Crystal, System, Method, Remark, Vacuum work function [eV]
C, sheet, AM05, doubtful, 4.23
titanium(IV) sulfide (TiS₂), 2D slab, DFT (PBEsol), -, 5.75
VSeTe, 2D slab, DFT-LDA, doubtful, 5.48
Ta₂PdS₆, "2D slab, biaxially strained in plane by +1.6%", r2SCAN meta-GGA, -, 5.57
tantalum(IV) sulfide (TaS₂), "2D slab, biaxially strained in plane by -1.6%", DFT-LDA, -, 6.01
WMo₂SnTe₈, "2D slab, +2.25% in-plane uniaxial strain perpendicular to the shortest lattice vector, other dimensions fixed", rev-vdW-DF2, doubtful, 4.67
molybdenum diselenide (MoSe₂), 2D slab, DFT (PBE), -, 5.12
NbMoTe4, sheet, DFT (PBEsol), -, 4.86
PdNb₂S₆, "2D slab, biaxially strained in plane by -2%", DFT (PBEsol), -, 5.67
VSnS₄, 2D slab, DFT-LDA, -, 6.03
WTiSe4, sheet, DFT (PBEsol), -, 5.56
Zr₂Pt₂S₄Te₃Se, 2D slab, DFT (PBE), -, 4.59
ZrSnSe₂Te₂, "2D slab, uniaxial strain εxx = +1.2%, x ∥ shortest lattice vector", DFT (PBEsol), -, 5.43
Ti₂S₂Se, 2D slab, DFT (PBE), -, 4.60
CrTaSe₄, "2D slab, uniaxial strain εxx = -0.8%, x ∥ shortest lattice vector", DFT (PBEsol), -, 5.03
VWS₂Se₂, "2D slab, in the NbWS₂Se₂ lattice", DFT (PBEsol), doubtful, 5.81